Compound; Functional; Sn-L bond length in the reactant (L = leaving ligand, bound through O) [Å]; Total Wiberg-Mayer bond order to the leaving ligand; Relaxed force constant of the breaking bond [N/m]; q_Bader(LG), reactant (LG = leaving group) [e]; non-ZPE-corrected dissociation energy to fragments in their unrelaxed geometries [kJ mol⁻¹]
the gas-phase reaction SnH3(OtBu) → SnH3 + OtBu; PBE0-D3(BJ); 1.969; 0.73; 310; -0.64; 327
the gas-phase reaction SnMe3(OiPr) → SnMe3 + OiPr; PBE0-D3(BJ); 1.986; 0.69; 290; -0.68; 354